First-principles data

crystal & system & method & remark & quadrupole coupling constant e²qQ/h of ⁷⁵As [MHz] \\
\hline
cubic gallium monoarsenide & As vacancy paired with Ga-site Mg, charge +1, spin 1/2, about C3v symmetry, nucleus: As with 4 Ga at 2.44 to 2.47 Å, 6.01 Å from the atom with the most spin, mean of 3 alike & DD-PBE0 on HSE06 geometries & this charge is never the stable one; not fully relaxed; rough, as it's sensitive to the k-mesh & 14.8 \\